Relaxed structures from a DFT study of I in place of one Ni atom 4.3 Å below the Al-terminated NiAl(100) surface

They can include metastable forms, forms that only their symmetry keeps from distorting, and reference structures, such as a clean host or a free molecule. Many lattices were held, and may come from another functional. Learned potentials proposed many of the starting structures, and made any amorphous part.

A slab (40 Al, 1 I and 31 Ni atoms), relaxed in rev-vdW-DF2 with the first 24 atoms held:
72
Lattice="8.1419 0 0 0 8.1419 0 0 0 25" pbc="T T F"
Al 2.035 0 5.5
Al 6.106 0 5.5
Al 0 2.035 5.5
Al 4.071 2.035 5.5
Al 2.035 4.071 5.5
Al 6.106 4.071 5.5
Al 0 6.106 5.5
Al 4.071 6.106 5.5
Ni 0 0 6.939
Ni 4.071 0 6.939
Ni 2.035 2.035 6.939
Ni 6.106 2.035 6.939
Ni 0 4.071 6.939
Ni 4.071 4.071 6.939
Ni 2.035 6.106 6.939
Ni 6.106 6.106 6.939
Al 2.035 0 8.379
Al 6.106 0 8.379
Al 0 2.035 8.379
Al 4.071 2.035 8.379
Al 2.035 4.071 8.379
Al 6.106 4.071 8.379
Al 0 6.106 8.379
Al 4.071 6.106 8.379
Ni 0 0.002 9.822
Ni 4.074 0.003 9.843
Ni 2.038 2.03 9.834
Ni 6.103 2.032 9.834
Ni 4.073 4.071 9.822
Ni 8.139 4.068 9.841
Ni 2.037 6.108 9.844
Ni 6.101 6.109 9.834
Al 6.107 0.004 11.268
Al 4.075 2.036 11.268
Al 8.137 2.027 11.255
Al 2.044 4.065 11.25
Al 6.098 4.067 11.255
Al 4.069 6.109 11.269
Al 8.136 6.115 11.25
Al 2.038 8.14 11.269
Ni 0.004 0 12.679
Ni 4.075 0.004 12.708
Ni 2.023 2.044 12.682
Ni 6.123 2.052 12.728
Ni 0.001 4.072 12.651
Ni 4.071 4.074 12.679
Ni 2.013 6.084 12.682
Ni 6.115 6.094 12.682
Al 2.018 -0.001 14.126
Al 0.02 2.053 14.142
Al 4.058 2.057 14.118
Al 2.018 4.052 14.138
Al 6.123 4.091 14.141
Al 4.07 6.088 14.126
Al 8.123 6.089 14.138
Al 6.128 8.13 14.118
Ni 2.022 6.092 15.541
Ni 4.092 0.021 15.583
Ni 6.087 2.017 15.571
Ni 8.129 0.007 15.736
Ni 2.069 2.008 15.675
Ni 4.077 4.058 15.736
Ni 6.08 6.141 15.674
Al 8.139 2.162 16.882
Al 1.925 4.083 16.898
Al 6.232 4.07 16.881
Al 0.013 5.996 16.898
Al 6.093 0.021 17.003
Al 4.092 2.022 17.004
Al 4.016 6.121 16.968
Al 2.051 8.087 16.968
I 5.174 1.101 19.421

A slab (40 Al, 1 I and 31 Ni atoms), relaxed in rev-vdW-DF2 with the first 24 atoms held:
72
Lattice="8.1419 0 0 0 8.1419 0 0 0 25" pbc="T T F"
Al 2.035 0 5.5
Al 6.106 0 5.5
Al 0 2.035 5.5
Al 4.071 2.035 5.5
Al 2.035 4.071 5.5
Al 6.106 4.071 5.5
Al 0 6.106 5.5
Al 4.071 6.106 5.5
Ni 0 0 6.939
Ni 4.071 0 6.939
Ni 2.035 2.035 6.939
Ni 6.106 2.035 6.939
Ni 0 4.071 6.939
Ni 4.071 4.071 6.939
Ni 2.035 6.106 6.939
Ni 6.106 6.106 6.939
Al 2.035 0 8.379
Al 6.106 0 8.379
Al 0 2.035 8.379
Al 4.071 2.035 8.379
Al 2.035 4.071 8.379
Al 6.106 4.071 8.379
Al 0 6.106 8.379
Al 4.071 6.106 8.379
Ni 0.003 0.001 9.823
Ni 2.036 2.035 9.834
Ni 6.106 2.038 9.834
Ni 0.002 4.069 9.834
Ni 4.07 4.068 9.823
Ni 2.033 6.107 9.834
Ni 6.105 6.108 9.843
Ni 4.069 0.002 9.851
Al 2.033 0.005 11.27
Al 6.111 0.007 11.263
Al 0.006 2.032 11.257
Al 4.066 2.038 11.27
Al 2.039 4.066 11.257
Al 6.103 4.072 11.254
Al 4.064 6.101 11.263
Al 8.14 6.11 11.254
Ni 0.004 0.001 12.679
Ni 2.016 2.056 12.738
Ni 6.126 2.057 12.685
Ni 0.004 4.067 12.683
Ni 4.07 4.066 12.68
Ni 2.013 6.088 12.684
Ni 6.114 6.098 12.677
Ni 4.072 8.139 12.666
Al 6.131 0.016 14.114
Al 4.086 2.049 14.125
Al 6.113 4.07 14.139
Al 0 6.1 14.139
Al 4.053 6.083 14.114
Al 2.021 8.126 14.126
Al 8.129 2.045 14.158
Al 2.024 4.085 14.16
Ni 6.071 6.139 15.542
Ni 4.092 8.121 15.513
Ni 2.032 2.041 15.599
Ni 6.109 2.01 15.675
Ni 4.08 4.073 15.742
Ni 2.058 6.104 15.681
Ni 8.139 8.128 15.746
Al 6.238 4.095 16.878
Al 8.112 5.966 16.878
Al 2.087 0.007 16.961
Al 4.066 1.983 16.961
Al 0.016 2.1 16.957
Al 1.972 4.055 16.963
Al 4.101 6.138 17.007
Al 6.074 8.11 17.008
I 1.121 2.971 19.431

A slab (40 Al, 1 I and 31 Ni atoms), relaxed in rev-vdW-DF2 with the first 24 atoms held:
72
Lattice="8.1419 0 0 0 8.1419 0 0 0 25" pbc="T T F"
Al 2.035 0 5.5
Al 6.106 0 5.5
Al 0 2.035 5.5
Al 4.071 2.035 5.5
Al 2.035 4.071 5.5
Al 6.106 4.071 5.5
Al 0 6.106 5.5
Al 4.071 6.106 5.5
Ni 0 0 6.939
Ni 4.071 0 6.939
Ni 2.035 2.035 6.939
Ni 6.106 2.035 6.939
Ni 0 4.071 6.939
Ni 4.071 4.071 6.939
Ni 2.035 6.106 6.939
Ni 6.106 6.106 6.939
Al 2.035 0 8.379
Al 6.106 0 8.379
Al 0 2.035 8.379
Al 4.071 2.035 8.379
Al 2.035 4.071 8.379
Al 6.106 4.071 8.379
Al 0 6.106 8.379
Al 4.071 6.106 8.379
Ni 0 0 9.806
Ni 4.07 0 9.796
Ni 0 4.071 9.796
Ni 2.033 2.033 9.875
Ni 6.109 2.033 9.875
Ni 4.071 4.071 9.882
Ni 2.033 6.109 9.875
Ni 6.109 6.108 9.875
Al 2.142 0 11.213
Al 5.998 0 11.211
Al 0 2.143 11.211
Al 0 5.999 11.212
Al 4.071 2.046 11.329
Al 2.046 4.071 11.329
Al 6.096 4.071 11.329
Al 4.071 6.096 11.329
Ni 4.071 0 12.74
Ni 0 4.071 12.74
Ni 2.062 2.062 12.825
Ni 6.08 2.062 12.825
Ni 4.071 4.071 12.779
Ni 2.062 6.08 12.825
Ni 6.08 6.08 12.825
I 8.138 0 13.047
Al 4.072 2.075 14.301
Al 2.075 4.071 14.299
Al 6.067 4.07 14.301
Al 4.071 6.067 14.299
Al 2.374 0.002 14.512
Al 5.767 0 14.514
Al 0.001 2.374 14.513
Al 8.14 5.767 14.512
Ni 0.002 -0.001 15.607
Ni 4.069 4.072 15.749
Ni 2.041 2.041 15.83
Ni 6.103 2.04 15.831
Ni 2.038 6.104 15.826
Ni 6.101 6.101 15.831
Ni 4.071 0.004 16.27
Ni 8.137 4.07 16.27
Al 1.92 0 17.293
Al 6.224 0 17.293
Al 0.001 1.919 17.294
Al 4.071 2.114 17.269
Al 2.109 4.073 17.264
Al 6.026 4.071 17.269
Al 4.068 6.032 17.264
Al 0 6.222 17.293
